Simulation summary

1. Mo8HgCa7O32 (I-4): r²SCANh net moment 0.00 μB/atom
2. TiZrN (Pmmn): r2SCAN meta-GGA shear modulus 94 GPa, Young's modulus 236 GPa
3. vanadia (C2/m), Ti_V: the study of a defect (r²SCAN+rVV10, against HSE06's band edges) defect's formation energy in mid-gap, under the growth that favours it 1.76 eV
4. FeTa2S6 (P1): r²SCAN+U+rVV10 density 5.60 g/cm³
5. In2Au3Sr2 (Cmcm): r2SCAN meta-GGA energy of formation -0.71 eV/atom
6. lithium hexafluorotantalate (R-3): DD-r²SCANH with spin-orbit coupling excess of the least direct gap over the band gap by DD-r2SCANH 0.06 eV
7. AuBi2 (P-3m1), (0001) surface: r²SCAN+D4 surface energy 0.44 J/m2
8. Ag2SrSiS4 (I222): r2SCAN meta-GGA energy of formation -1.02 eV/atom
9. Pr5Si3 (I4/mcm): r2SCAN meta-GGA volume 27.4 Å³/atom
10. SrPtSb (P-6m2): r2SCAN meta-GGA volume 27.0 Å³/atom
11. LaNiZn4 (P-6m2): r2SCAN meta-GGA net moment 0.00 μB/atom
12. GaPtNi2 (P4/mmm), double counting: fixed, kelvin: 600: r²SCAN+DMFT at 600 K with a fixed double counting magnetic ions' share of the states at the poorer edge of the gap by DMFT, taken as 0 if there is no gap or a wide band sets it 0.00 %
13. Co4VTi5 (P4/mmm): r2SCAN meta-GGA density 6.38 g/cm³, energy above competing phases 19 meV/atom, cohesive energy 4.99 eV/atom, states at Fermi level 0.68 per eV per atom
14. InMgHo (P-62m): r2SCAN meta-GGA (remark: 4f moments left out) net moment 0.00 μB/atom
15. NbCu16Y7O32 (C2): r²SCAN+U bulk modulus 176 GPa
16. β-magnesium pyrovanadate: r2SCAN meta-GGA density 3.47 g/cm³, energy above competing phases 44 meV/atom, cohesive energy 5.71 eV/atom; vs observed: density 3.26 g/cm³ (triclinic, calculated from unit cell, X-ray)
17. magnesium hafnate (R3c): r²SCAN (on a learned potential's structures, which DFT didn't relax again where its forces were small, with any size correction from that potential's own relaxations) migration barrier for interstitial Cu along the easiest path 1.597 eV
18. ordered Mg0.5Zn0.5S (P-4m2), Ni_i: the study of a defect in HSE06 (with r²SCAN's lattice and size correction) defect's donor level by HSE06, below the conduction-band bottom 1.08 eV, defect's deepest level by HSE06, from the nearer band edge 1.08 eV
19. AlFe6Ge (312) surface (P4/mmm): r2SCAN meta-GGA work function 4.25 eV
20. LaTl3O6 (Ia-3): HSE06 hybrid DFT computed band gap 1.33 eV
21. NiCo2V (P4/mmm): r2SCAN meta-GGA energy of formation -0.10 eV/atom
22. ordered Rb0.25Na0.75Ag2 (0001) surface (R3m): RPA, on RPBE's structures (remark: relaxed again to a volume 11% larger than its try's) adsorption energy of OH in the RPA -0.34 eV
23. ZrHf2C2 (C2/m): r2SCAN meta-GGA volume 15.2 Å³/atom
24. Sc4Mg3Cu (Im-3m): r2SCAN meta-GGA density 3.07 g/cm³, energy above competing phases 74 meV/atom, cohesive energy 3.17 eV/atom, states at Fermi level 0.56 per eV per atom